First-principles data

[r2SCAN] Pb4C3Ge in P-4m2, -1.5% isotropic strain within the (001) plane (remark: doubtful): N(E) within ~0.2 eV of E_F = 0.161 states/eV per atom
[PBE] MoRu in P-6m2: N(E) within ~0.2 eV of E_F = 0.934 states/eV per atom, mean magnitude of the group velocity on the Fermi surface = 4.948 10⁵ m/s